{"compound": "C12H16Cu3N16O2", "space_group": "C2/m, no. 12", "method": "r²SCAN+rVV10", "density-of-states mass of conduction electrons [mₑ]": 17, "conduction-band effective DOS at 300 K [cm⁻³]": 1.7e+21, "CB1–CB2 separation within the CBM spin channel [eV]": 2.08, "effective mass of holes [mₑ]": 29, "m_h* (DOS) [mₑ]": 20, "300 K effective density of valence-band states N_V [cm⁻³]": 2.3e+21}
{"compound": "C17H11NO4", "space_group": "P-1, no. 2", "method": "r²SCAN+rVV10", "per-atom electron population of the occupied N(2p) states": 3.5, "centre of gravity of the occupied N 2p states with respect to the top of the valence band [eV]": -5.18}
{"compound": "Ba3Ag3Ga8", "space_group": "Immm, no. 71", "method": "r2SCAN", "real part ε_1 of the complex permittivity for 633 nm light": 1.9, "imaginary dielectric function ε_2(633 nm)": 24}
{"compound": "SrY2Pt9", "space_group": "R-3m", "method": "r2SCAN", "orbital-resolved DOS at E_F for Sr 4d (eV⁻¹ per Sr atom)": 0.34, "orbital-resolved DOS at E_F for Y 4d (eV⁻¹ per Y atom)": 0.46, "orbital-resolved DOS at E_F for Pt 5d (eV⁻¹ per Pt atom)": 0.60}
{"compound": "NiIr2F9", "space_group": "P321, no. 150", "method": "r²SCAN+U", "orbital-resolved DOS at E_F for Ni 3d (eV⁻¹ per Ni atom)": 0.011, "orbital-resolved DOS at E_F for Ir 5d (eV⁻¹ per Ir atom)": 1.21, "orbital-resolved DOS at E_F for F 2p (eV⁻¹ per F atom)": 0.10}
{"compound": "RbSnSb", "space_group": "R3m", "method": "r²SCAN+rVV10", "VB1–VB2 splitting [eV]": 0.46}
{"compound": "Ca2Rh4GeSb3", "space_group": "P-4m2, no. 115", "method": "r2SCAN", "nearest-neighbour Rh–Ge distance [angstrom]": 2.55, "nearest-neighbour Rh–Sb distance [angstrom]": 2.55, "nearest-neighbour Ca–Rh distance [angstrom]": 3.32}
{"compound": "C14H14AgN5O3", "space_group": "P2/c, no. 13", "method": "r²SCAN+rVV10", "remark": "elastically unstable", "elastic tensor component C46 [GPa]": -0.6}